RPBE//rev-vdW-DF2 run on reaction SiCl* + H* → HCl* + Si* on Rh(211) (remark: a lower path, on which other bonds change too, may exist; the path's real top is probably higher; probably too high; only an estimate, as no saddle converged; a reactant or product has no intact minimum) finished: activation barrier from the separately adsorbed reactants = 2.46 eV
r²SCAN run on SnO2 (P42/mnm) with Br on 1.04% of the O sites (5.7×10²⁰ cm⁻³), periodic array of neutral dopants, at the undoped r2SCAN lattice, site symmetry mm2 (remark: not checked against measurements; another form is close in energy, and other methods may prefer it) finished: mean nearest-neighbor distance of Br = 2.448 Å, shortest nearest-neighbor distance of Br = 2.403 Å, longest nearest-neighbor distance of Br = 2.471 Å, displacement of Br from the lattice site = 0.10 Å, mean nearest-neighbor distance of the replaced atom in the undoped host = 2.064 Å, mean linear lattice strain if the cell were freed = 0.446 %
HSE06+D3(BJ) run on oxygen-vacancy–fluorine complex near the interface of amorphous-Al₂O₃-capped monolayer WSe₂, z = 1.7 Å into amorphous Al₂O₃, with z = 0 at interface 1 (remark: one site in one model) finished: net spin moment (charge state -1) = 0.00 μB, length of the F atom's shortest bond, to Al (charge state -1) = 1.740 Å, intrinsic atomic orbital (IAO) charge of the F atom (charge state -1) = -0.49 e
r²SCAN on r²SCAN+rVV10 geometries run on OH-terminated α-cristobalite SiO₂(101) bearing 4.9 single Si–OH groups per square nanometer, surface O atom (bonded to Si, and to Ge of the adsorbate; 0.3 Å below the adsorbate-free surface's top heavy atom) beside the adsorbed product of the step O-GeCl3* + Sb(SiMe3)3 → O-GeCl2(Sb(SiMe3)2)* + SiMe3Cl (earlier: GeCl4 binds at O-H and loses Cl as HCl), areal coverage of 0.61 per square nanometer (remark: the product may have lower forms) finished: Bader charge of O (ground state) = -1.46 e